Calculated properties

With harmonic transition-state theory on r2SCAN+rVV10//rev-vdW-DF2, we obtain for the surface reaction between Al(CH3)3F* and WF5* giving Al(CH3)2F* and W(CH3)F5* on tungsten (110) (remark: the same calculation in rev-vdW-DF2 missed its lab check on barriers; a bond is so stretched that an adsorbate may be little more than its pieces; a lower path, on which other bonds change too, may exist; the path's real top is probably higher; only an estimate, as no saddle converged; further bonds break past the saddle) a log10 of the backward rate constant in s⁻¹ (300 °C, per site at unit coverages) of 7.9.
Calculations on a surface Al atom (bonded to 3 N; 2.1 Å below the adsorbate-free surface's top heavy atom) beside reacted GaMe3 (split into C2H6Ga (on Al and F) and CH3 (on Al)) on AlN(0001) with 0.75 F per top-layer Al atom (coverage 1.00 per nm²) with r2SCAN ΔSCF on r2SCAN+rVV10 geometries (remark: its lab check passed, but had no case like this; the slab has an unscreened polarization field; the slab's own field lowers the top's lines by roughly 0.55 eV against the substrate's; other products may be lower) yield a core-level Al 2p3/2 binding-energy shift (relative to the substrate's own line) of 0.64 eV and an initial-state part of the Al 2p3/2 shift (relative to the substrate's own line) of 0.45 eV.
Calculations on the band of the C-O stretch of O bonded to C and two Mo (the lower in wavenumber of 2 such; one mode per cell) at the reacting site after the step CoCp(CO)2 → Co(C5H5)(CO)* + CO* on pristine Mo(110) slab (1.1 nm² cell) with rev-vdW-DF2 (remark: such values missed their lab check in r2SCAN+rVV10; the product may have lower forms) yield a harmonic wavenumber of 1081 cm-1.
Calculations on the band of the bend of CH bonded to two C and Rh (the 5th highest in wavenumber of 6 such; 2 modes per cell) at the reacting site after the step RuCp2 → Ru(C5H5)* + C5H5* on pristine Rh(111) slab (1.0 nm² cell) with r2SCAN+rVV10 (remark: such values missed their lab check in r2SCAN+rVV10; the product may have lower forms) yield a harmonic wavenumber (intensity-weighted mean) of 890 cm-1.